Simulation summary

compound  symmetry  case  theory  remark  result
wurtzite gallium nitride  #186  vacancy-magnesium pair (Vac<sub>N</sub>–Mg<sub>Ga</sub>), net spin 0 μB at charge +2 and 1 μB at charge +1  hybrid DFT (HSE06)  one charge is never the lowest (negative U)  charge-state transition level (+2/+1) referenced to the VBM 0.83 eV; charge-state transition level (+2/+1) under the CBM 2.38 eV
a-In–Ga–Zn–O with cation ratio In:Ga:Zn = 1:3:6  -  O atom (neighbours Zn at 1.95 Å (which has 4 O), In at 2.11 Å (6 O), In at 2.13 Å (5 O)), defect-free, quenched sample 7, 1 eV broadening, energy scale calibrated to ZnO's measured peak  LAK with a full core hole on r²SCAN geometries  such values missed their lab check; a learned potential made the glass  onset energy of the oxygen K-edge NEXAFS spectrum at the 0.25 Mb level 531.02 eV; centroid energy of the O K-edge absorption spectrum between 528 and 548 eV 538.19 eV; O K-edge XANES peak energy (peak 1 of 3) 532.6 eV; absorption peak position E<sub>peak</sub> at the O K edge (peak 2 of 3) 537.7 eV; energy of the 3rd of 3 absorption maxima at the oxygen K edge 543.5 eV
a-Hf<sub>2</sub>Si<sub>2</sub>O<sub>5</sub>N<sub>2</sub>  -  reaction Si-O + H2 → Si-H + H-O of one molecule with one Si-O bond, lowest found in a search over such bonds  PBE0-D3(BJ) on r²SCAN+rVV10 geometries  the same calculation in r2SCAN+rVV10 missed its lab check on reaction energies; a learned potential made the glass; the search is unsure in glasses with a metal  energy of the product minus that of the free molecule plus the empty glass 0.06 eV
cubic La2O3  Ia-3  Pt on La's site, on the 24d site with 6 O neighbours at a mean 2.45 Å  DD-RSH-CAM  this charge state isn't settled  d<sub>min</sub>(Pt–O), q = -3 1.99 Å; platinum displacement from the lattice site in the -3 charge state 1.77 Å
gaseous IF5  -  name: iodine pentafluoride  G0W0@ωB97X-D3(BJ)//ωB97X-D3(BJ)  -  BE of occupied level 7 (levels counted from the highest, degeneracies grouped) 19.8 eV
scission of surface-bound CHCCHCHCO into surface-bound CHCHCCH and CO on Ir(100)  -  -  optB88-vdW//rev-vdW-DF2  the same calculation in rev-vdW-DF2 missed its lab check  reaction barrier measured from the adsorbed reactant 0.37 eV
Mn at the Σ5 (001) twist grain boundary in bcc Mo  -  substituting for Mo, 1.01 solute atoms per nm²  r²SCAN + Landauer transport  this method missed its lab check on pure metals' clean boundaries; what a magnetic solute adds depends strongly on the functional; the functionals differ on the solute's moment; may not be converged  change in specific resistance relative to the clean grain boundary 0.010 fΩ m²; area-normalized resistance 1.13 fΩ m²; mean electron reflectivity 58.3 %; areal Landauer conductance 0.5156 ×10¹⁵ S/m²
Ga interstitial in a-Al<sub>3</sub>O<sub>3</sub>N  -  charge +2, Fermi level at mid-gap, mean over cells' lowest sites  DD-PBE0 on r²SCAN geometries  not checked against measurements; a learned potential made the glass  E<sub>sol</sub> (ref. free Ga atom) -1.16 eV
gas-phase dissociative ionization e⁻ + Ti(CH2tBu)Cl3 → Ti(CH2tBu)Cl2 + Cl⁺ + 2 e⁻  -  -  ωB97M-V//ωB97X-D3(BJ)  not checked against measurements  minimum energy thermochemically required for the reaction at 0 K 17.04 eV
one strontium atom on free-standing monolayer 1H-MoS<sub>2</sub> with oxygen in place of one sulfur of the upper face  -  -  HSE06+rVV10 on r²SCAN+rVV10 geometries  not checked against measurements; assumes that the spin changes freely  E<sub>a</sub> for penetration of the sheet from above, from the landing site 7.56 eV; out-of-plane diffusion barrier across the sheet from the bottom side, from the landing site 6.57 eV
Al vacancy in the interfacial region of pseudomorphic Al<sub>0.5</sub>Ga<sub>0.5</sub>N on GaN(0001)  -  1.0 Å into the Al0.5Ga0.5N from interface 2, the N face, (000-1), of GaN against Al0.5Ga0.5N, at a site bonded to 4 N, Fermi level at the VBM of GaN, against fcc Al  DFT (r2SCAN)  one site in one model; not checked against measurements  ΔE<sub>f</sub>, charge state 0 9.38 eV; ΔE<sub>f</sub>, charge state -1 10.22 eV; ΔE<sub>f</sub>, charge state -2 11.50 eV; ΔE<sub>f</sub>, charge state -3 13.10 eV
amorphous SiO<sub>2</sub> with a surface F coverage of 4.1 nm⁻²  -  etch step (*O)SiF3 + CHF3(g) → *OCHF2 + SiF4(g) (CHF3 breaking the last Si-O back bond; once the site has reacted with 2 HF), at the Si that starts bonded to F at 1.56, F at 1.57, F at 1.57 and O at 1.60 Å, whose 1.60 Å bond breaks, 1.45 nm² cell  HSE06-D3(BJ)//r²SCAN+rVV10 with a CCSD(T) cluster correction  not checked against measurements; a better way to the gas may need less; one patch of a glass that a learned potential made; one site of one small amorphous model; the surface is metastable, as it has a lower form  desorption energy E<sub>des</sub> of the volatile product 0.26 eV
bilayer of WSiGeN4 (N-Si-N-W-N-Ge-N from the bottom) sliding from AbBcBbA BcCaCcB to AbBcBbA CaAbAaC stacking  -  sites lettered from the bottom, anions in capitals  rev-vdW-DF2  not checked against measurements  cell parameter a (kept at the isolated-layer value) 2.959 Å; change in electrostatic potential difference across the slab (vacuum above minus vacuum below) -248.1 mV; switchable P_2D (half the absolute change in vertical dipole per area) 1.098 pC/m; peak interlayer shear stress (out of AbBcBbA CaAbAaC stacking) 582 MPa
fluorinated m-HfO<sub>2</sub>(-111) slab with F coverage of 18.3 nm⁻²  -  recoil ejection of HfF from the surface, kick along the outward normal to the group HfF as a whole, which has 3 Hf-O and 4 Hf-F bonds to the surface and whose Hf lies 1.78 Å below the highest atom, 1.31 nm² cell at 0 K  r²SCAN molecular dynamics  not checked against measurements  estimated outward translational kinetic energy of emitted HfF<sub>3</sub> far from the surface, given a recoil of 13.96 eV 0.62 eV; estimated outward translational kinetic energy of emitted HfF<sub>3</sub> far from the surface, given a recoil of 17.21 eV 3.97 eV; estimated outward translational kinetic energy of emitted HfF<sub>3</sub> far from the surface, given a recoil of 28.68 eV 14.08 eV
a shorted capacitor of polar (Pca21) Hf0.5Zr0.5O2 (111) between Ru(0001) electrodes  -  6 cation planes thick, ordered alloy, hcp Ru strained to fit the film, abrupt single-domain model, polarization counted from cubic fluorite, with Sc in place of all the outermost cations and 1/2 O removed for each outermost cation at its top interface, polarized toward the top interface  PBEsol on r²SCAN+rVV10 geometries  not checked against measurements  out-of-plane electric field in the film (negative when opposite to the polarization) 2.2 MV/cm
ZnInGaO4  R3m  Au on Zn's site, ordered model, charge +1, no free-carrier scattering, 1e20 defects/cm³  HSE06 (partly with r²SCAN force constants) + T-matrix and Boltzmann transport  the same calculation in r2SCAN missed its lab check on dopants that give free carriers; the defect's scattering is probably a little low; the real, disordered material conducts heat much less well  mean phonon relaxation rate due to defect scattering at 1.5 THz 6.8 ns⁻¹
shorted MIM capacitor with a wurtzite Al<sub>0.67</sub>Sc<sub>0.33</sub>N(0001) dielectric and Mo(110) electrodes  -  8 cation planes thick, ordered alloy with zigzag chains of the rarer cation, bcc Mo strained to fit the film, abrupt single-domain model, with 1/3 N removed and 1/3 O added for each outermost cation at its top interface, polarized away from the top interface  r²SCAN+rVV10  the same calculation in HSE06 missed its lab check  electron Schottky barrier height with polarization pointing away from the interface 1.06 eV; electron Schottky barrier height with polarization pointing toward the interface 1.43 eV; E<sub>F</sub> − E<sub>V</sub> at the interface that the polarisation points away from 2.31 eV; hole SBH at the interface on the head side of the polarization vector 1.94 eV
tetragonal strontium titanate  -  rhodium atom occupying a titanium lattice site (Rh<sub>Ti</sub>), net spin 2 μB at charge +1 and 1 μB at charge 0  DD-r²SCAN  depends on the cell's size; may include a distortion of the host itself; such values missed their lab check  vertical emission energy for radiative electron capture at charge state +1 1.70 eV; vertical absorption energy for exciting an electron from the defect at charge 0 to the conduction band 3.43 eV; photon energy of vertical emission on hole capture at charge 0, if radiative 0.32 eV; optical ionization energy (vertical) for hole detrapping from charge +1 2.06 eV
baddeleyite (zirconia)  -  silver atom occupying a zirconium lattice site (Ag<sub>Zr</sub>), charge +2, spin 1/2, about C1 symmetry, nucleus: O with 4 Zr at 2.16 to 2.28 Å, 2.54 Å from the atom with the most spin  PBEsol on HSE06 geometries  a lower, rearranged state exists  ¹⁷O A<sub>iso</sub> -4.97 MHz; A<sub>dip</sub>(¹⁷O) (A∥ = A<sub>iso</sub> + 2A_dip) -6.29 MHz; e²qQ/h for ¹⁷O -0.49 MHz; Voronoi atomic spin population ρ 0.038 electrons
near-interface As_Ga in the Al<sub>2</sub>O<sub>3</sub>/As-terminated In<sub>0.5</sub>Ga<sub>0.5</sub>As(001) system  -  5.4 Å into the In0.5Ga0.5As from interface 2, the lower As-terminated (001) face of In0.5Ga0.5As against Al2O3, at a site bonded to 4 As  DFT (r2SCAN)  one site in one model; shallow levels aren't counted  equilibrium charge state with E<sub>F</sub> = E<sub>VBM</sub> of In<sub>0.5</sub>Ga<sub>0.5</sub>As 1 e; stable defect charge state at E<sub>F</sub> = E<sub>C</sub> of In<sub>0.5</sub>Ga<sub>0.5</sub>As 0.00 e
a-In–Ga–Zn–O with cation ratio In:Ga:Zn = 3:2:1  -  In atom (bonded to 5 O; to 6 O without the defect; 3.05 Å from the defect) at an O vacancy holding two H (charge 0; as two H on metals; the missing O was bonded to 2 In, 1 Ga and 1 Zn; nearest metals Zn at 1.7 Å, Ga at 2.0 Å, In at 2.8 Å, In at 2.8 Å and In at 3.2 Å)  DFT (r2SCAN)  not checked against measurements; a learned potential made the glass; includes a lasting rearrangement of the glass; with the core hole its sign may differ  In 1s binding energy shift in the initial-state approximation, relative to the In mean in the pristine film 0.59 eV; change in the atom's initial-state In 1s binding energy on introducing the defect -0.01 eV
reactant complex of the gas-phase oxidative addition Ru(PhEt) + HBr → RuH(PhEt)Br  -  triplet; PhEt: ethylbenzene  PBE0-D3(BJ)//ωB97X-D3(BJ) (ωB97X-V for some structures)  not checked against measurements  H(298 K) − ΣH(free reactants, 298 K) -59.5 kJ/mol
2H-molybdenum disulfide  -  carbon atom occupying a sulfur lattice site (C<sub>S</sub>), net spin 0 μB at charge 0 and 1 μB at charge -1  HISS  such values missed their lab check  vertical emission energy for radiative electron capture at charge state 0 0.25 eV; vertical absorption energy for exciting an electron from the defect at charge -1 to the conduction band 0.91 eV; photon energy of vertical emission on hole capture at charge -1, if radiative 0.42 eV; optical ionization energy (vertical) for hole detrapping from charge 0 1.07 eV
HZO  #2  beryllium atom occupying a zirconium lattice site (Be<sub>Zr</sub>), an ordered alloy, with the pure elements as reservoirs  r²SCAN with HSE06 band edges  not checked against measurements  formation energy for E<sub>F</sub> in the middle of the band gap 5.79 eV; defect charge state q (E<sub>F</sub> at midgap) -2 e